Simulation summary

A15 V₃Sb, Ga substituting for Sb (Ga_{Sb}), sublattice concentration 1/8
functional: DFT (PBEsol)
substitution energy: 0.38 eV

Zr₄NiAg [P4/mcc, no. 124], (101) surface, 4.1 Å thick film
functional: DFT (PBEsol)
surface energy: 1.78 J/m2

CsCaSbBr6 [P312], (11-20) surface, 3.7 Å film
functional: DFT (PBEsol)
calculated smallest direct gap: 2.307 eV

GaAl₂As₃ [P6₃mc, no. 186], (10-10) surface, 3.5 Å thick film
functional: PBEsol+D3(BJ)
electron affinity: 3.34 eV

Cd₈S₃Se₅ [P3m1, no. 156], Br substituting for Se (Br_{Se}) (site 2 of 5), sublattice concentration 1/15
functional: r2SCAN meta-GGA
lattice constant a: 4.287 Å
lattice constant c: 28.02 Å
mean distance from the doped site to its 4 nearest neighbours: 2.901 Å
change in volume per atom: 1.272 %

Au₉AgIn₂ [P4/mmm, no. 123], neutral Au monovacancy (V_{Au}) (site 3 of 4), 24-atom supercell, referenced to the pure elements
functional: MACE-MPA-0 (machine-learned potential)
formation energy: 0.25 eV

La3Mo2WN6 [C2/m]
functional: PBEsol+DMFT
largest lasting moment of a d shell in the paramagnet: 0.161 μB
largest instantaneous moment of a d shell: 1.745 μB
mass enhancement of the quasiparticles: 1.128

Ti₆Al₂PN [C2/m, no. 12]
functional: BEEF-vdW
volume: 15.4 Å³/atom

RuIr [P-6m2, no. 187], (11-20) surface, 6.8 Å thick film
functional: rev-vdW-DF2
remark: doubtful: it includes the strain energy of another functional's geometry
surface energy: 3.68 J/m2

V₃Ni₅ [Pbam, no. 55], neutral Ni monovacancy (v_{Ni}) (site 1 of 3), 32-atom supercell
functional: HISS
density of states within about 0.4 eV of the Fermi level: 0.558 states/eV per atom

PtCuAl [P-3m1]
functional: DFT (PBEsol)
remark: without LO-TO splitting
highest zone-center phonon frequency: 311 cm-1

NbVW₂O₁₀ [C2, no. 5]
functional: r2SCAN meta-GGA
mean distance from Nb to its 5 nearest neighbours: 1.970 Å
mean distance from V to its 5 nearest neighbours: 1.963 Å